Computed values

- ordered Ga0.75Al0.25Sb [Cm, #8], neutral Va_Sb (site 1 of 6), supercell size: 32 atoms: AM05 theoretical gap between filled and empty levels 0.000 eV
- ordered NiGe0.5Si0.5(110) surface [Pmm2, #25], slab thickness = 4.5 Å: PBEsol surface energy 1.0 J/m²